DFT results

We ran r2SCAN+U+rVV10 on tetragonal Cu2 Lu1 O4 (110) (I41/a) (remark: may be polar) and found that its specific surface energy is 1.94 J/m².
We ran r2SCAN on rhombohedral C51 O1 (11-20) (R3) and found that its specific surface energy is 4.29 J/m².
We ran r2SCAN on the (11-1) surface plane of monoclinic gallium niobate (GaNbO4) (P2/c) and found that its specific surface energy is 0.93 J/m².
When the (110) surface of Li3LaN2 (Pmc21) is calculated with r2SCAN, the specific surface energy is 0.78 J/m².
When the (10-11) surface of Ca2NiSi3 (P6/mmm) (no spin) is calculated with r2SCAN, the specific surface energy is 1.24 J/m².
We ran r2SCAN+rVV10 on trigonal Cs4 N12 Zr9 (0001) (P-3m1) and found that its specific surface energy is 0.12 J/m².
We ran r2SCAN on tetragonal Ag1 Ga1 Hg2 Se4 (103) (I-4) and found that its specific surface energy is 0.29 J/m².
We ran r2SCAN on the (10-14) surface of V12Co8ZnSi3 (R-3m) and found that its specific surface energy is 2.54 J/m².
We ran r2SCAN on triclinic Ca8 Co1 Mn15 P16 (01-1) (P1) (remark: may be polar) and found that its specific surface energy is 1.28 J/m².
We ran r2SCAN+rVV10 on pyrite-type platinum dibismuthide (110) (Pa-3) and found that its specific surface energy is 0.93 J/m².
We ran r2SCAN+rVV10 on tetragonal Ba1 Bi2 Mn2 (104) (I4/mmm) (remark: may be polar) and found that its specific surface energy is 0.67 J/m².
When hexagonal K1 N1 O2 Zr2 (0001) (P63/mmc) is calculated with r2SCAN, the specific surface energy is 0.33 J/m².